Formula & Symmetry & System & Functional & Remark & Result \\
\hline
GeScGaTe4 & - & sheet & DFT (r2SCAN) & - & average nearest-neighbour interatomic distance 2.841 Å; thickness t measured between outermost atomic centres 10.34 Å; lattice parameter a 4.105 Å; mean distance d_avg of the 6 nearest atoms from the Sc site 2.943 Å \\
Pt2Ge2TeSe & P21 & under uniaxial strain of +2% in the [010] direction, other dimensions fixed & GW (G0W0@HSE06) & - & calculated electronic band gap 0.78 eV \\
V2GaS4 & I41/amd & - & DFT-PBEsol & - & lattice parameter a 7.010 Å; lattice constant c 9.964 Å; crystallographic density D_x 4.068 g cm⁻³; average nearest-neighbour interatomic distance 2.316 Å; shortest V–neighbor distance in the first coordination shell 2.408 Å; d_max from V to its first coordination shell 2.413 Å \\
Ti2Cu3Ru & Cmmm & - & DFT (r2SCAN) & - & atomic volume 13.4 Å3/atom \\
MgTiN2 & I41/amd & - & hybrid DFT (HSE06) & - & formation enthalpy -1.41 eV atom⁻¹ \\
Mo4SSe3Te4 & Cm & +2.4% shear strain between [010] and [100] & rev-vdW-DF2 & - & calculated electronic band gap 0.52 eV \\
Ba2ZnMoO6 & Fm-3m & - & DFT-PBEsol & - & median of the energy distribution of optical transitions 7.018 eV \\
Y4LaSb5 & I4/m & - & MACE-MPA-0 (machine-learned potential) & - & min. optical phonon freq. at Γ (imag. as negative) 63.09 1/cm \\
Mg3Y3RhCuZn & P-62c & - & vdW-DF3-opt2 & - & calculated electronic band gap 0.00 eV \\
GaTaO4 & P21212 & - & HSE12 & doubtful: it includes the strain energy of another functional's geometry & ΔE vs. P2/c order 45.94 meV/atom \\
Sc2OsNi & P4/mmm & - & PET-OMat-S (machine-learned potential) & - & Voigt–Reuss–Hill shear modulus 55.63 GPa; polycrystalline Young's modulus (Hill) 145.3 GPa; single-crystal elastic constant C11 221.4 GPa; single-crystal elastic constant C12 77.70 GPa; single-crystal elastic constant C13 83.54 GPa; single-crystal elastic constant C33 191.6 GPa \\
V5AuC2 & Immm & - & PET-MAD-S 1.6 (machine-learned potential) & - & K_0 218 GPa \\
RuRh4Ni5 & P3m1 & - & PET-OMat-S (machine-learned potential) & without LO-TO splitting & highest optical phonon frequency at Γ 277 1/cm \\
TiNbMo14 & Cmmm & +3% uniaxial strain along [001] & DFT (r2SCAN) & doubtful & strain energy 11.69 meV/atom \\
Y2S2Te & I4/mmm & with the lattice vectors of Bi2S2Te & hybrid DFT (HSE06) & - & calculated electronic band gap 0.85 eV \\
CuAlSTe & I212121 & - & DFT (LDA) & doubtful: it includes the strain energy of another functional's geometry & formation enthalpy -0.56 eV atom⁻¹ \\